First-principles data

Pb$_2$SnF$_8$ (#12) was studied in DFT (PBEsol), where its bulk modulus K equals 48 GPa. CaLa$_2$Ga$_3$ (#123) was studied in DFT (PBEsol), where its bulk modulus K equals 52 GPa. Within MACE-MPA-0 (machine-learned potential), yttrium oxytelluride (Y$_2$O$_2$Te) (#164) is found to have a bulk modulus K of 75 GPa. Within SevenNet-0 (machine-learned potential), CaIn2O4 (Fd-3m) is found to have a bulk modulus K of 120 GPa. Within HSE06 hybrid DFT, Ta$_2$GeC (#194) is found to have a bulk modulus K of 228 GPa. BaMg$_4$Ga$_2$Si (#123) was studied in DFT (PBEsol), where its bulk modulus K equals 46 GPa. Within HSE06 hybrid DFT, YRhSi (#129) is found to have a bulk modulus K of 106 GPa. EuCa$_3$Zn$_2$ (#99) was studied in HSE06 hybrid DFT, where its bulk modulus K equals 23 GPa.